Q: What does PBEsol give for NiAl₂ (P3̄m1, no. 164) (uniaxial strain ∥ [0001]: -1.6%)?
A: The minimum optical phonon frequency ω_min at the Γ point (imaginary modes negative) is 179.2 cm^-1.

Q: What does PET-OMAD-S (machine-learned potential) give for In2PSb (R3m)?
A: The minimum optical phonon frequency ω_min at the Γ point (imaginary modes negative) is 39.95 cm^-1.